According to DFT (r2SCAN), N on O's site with added H near the interface of amorphous HfO2 on amorphous In3GaZn2O8 (6.4 Å into the amorphous In3GaZn2O8 from interface 1) (remark: one site in one model; includes a wider rearrangement of the stack; the passivant doesn't stay bonded at the defect; not checked against measurements) has a binding energy of H relative to interstitial H at 6.3 Å into the amorphous In3GaZn2O8, positive for bound, E_F at the a-In3GaZn2O8 VBM of 0.44 eV.